We ran rSCAN on HfTiGe2O8 [I-4] (-0.8% biaxial strain in the (001) plane) and found that its energy difference ΔE with respect to the unstrained lattice is 2.313 meV atom⁻¹ and its mean in-plane normal stress in the tension-positive convention is -4.394 GPa.
We ran DFT-PBEsol on Li4SiGeS6 [Cm] (+3% biaxial strain in the (001) plane, other dimensions held) and found that its energy difference ΔE with respect to the unstrained lattice is 8.455 meV atom⁻¹ and its mean in-plane normal stress in the tension-positive convention is 2.325 GPa.
When Tl2RhF6 [Fm-3m] (-2% uniaxial strain along [110]) is calculated with PET-OMat-S (machine-learned potential), the energy difference ΔE with respect to the unstrained lattice is 0.259 meV atom⁻¹ and the axial stress under uniaxial loading (tensile positive) is -0.231 GPa.
When Th4N2Bi2SO [C222] (+1.5% biaxial strain in the (100) plane, other dimensions held) is calculated with DFT (r2SCAN), the energy difference ΔE with respect to the unstrained lattice is 5.805 meV atom⁻¹ and the mean in-plane normal stress in the tension-positive convention is 2.735 GPa.
When PdNbSi [Pnma] (-2.4% biaxial strain in the (010) plane) is calculated with DFT (r2SCAN), the energy difference ΔE with respect to the unstrained lattice is 13.72 meV atom⁻¹ and the mean in-plane normal stress in the tension-positive convention is -6.385 GPa.
We ran Stillinger-Weber (force field) on tiemannite (mercuric selenide) (+3% shear strain between [001] and [110]) and found that its energy difference ΔE with respect to the unstrained lattice is 1.800 meV atom⁻¹ and its shear stress τ is 0.679 GPa.
We ran SevenNet-l3i5 (machine-learned potential) on Co8Fe [I4/mmm] (+1% uniaxial strain along [110]) and found that its energy difference ΔE with respect to the unstrained lattice is 0.356 meV atom⁻¹ and its axial stress under uniaxial loading (tensile positive) is 1.062 GPa.
We ran MACE-MPA-0 (machine-learned potential) on rosiaite-type lead metaantimonate (-4.5% biaxial strain in the (0001) plane) and found that its energy difference ΔE with respect to the unstrained lattice is 50.68 meV atom⁻¹ and its mean in-plane normal stress in the tension-positive convention is -12.28 GPa.
When a freestanding sheet of Sn2SeTe (-1.2% biaxial strain in its plane) is calculated with r2SCAN-L, the energy difference ΔE with respect to the unstrained lattice is 2.366 meV atom⁻¹ and the average in-plane stress (tensile positive) is -1.339 N/m.
When Al3N2As [Cmc21] (+2.25% biaxial strain in the (001) plane, other dimensions held) is calculated with PET-OMAD-S (machine-learned potential), the energy difference ΔE with respect to the unstrained lattice is 14.32 meV atom⁻¹ and the mean in-plane normal stress in the tension-positive convention is 7.245 GPa.
When Zr2Cu4Te5S [Cm] (+3% biaxial strain in the (001) plane) is calculated with PET-OMAD-S (machine-learned potential), the energy difference ΔE with respect to the unstrained lattice is 11.51 meV atom⁻¹ and the mean in-plane normal stress in the tension-positive convention is 2.520 GPa.
We ran PET-OMat-S (machine-learned potential) on Ir3Se2Te4 [C2/m] (-0.75% uniaxial strain along [100]) and found that its energy difference ΔE with respect to the unstrained lattice is 0.551 meV atom⁻¹ and its axial stress under uniaxial loading (tensile positive) is -1.021 GPa.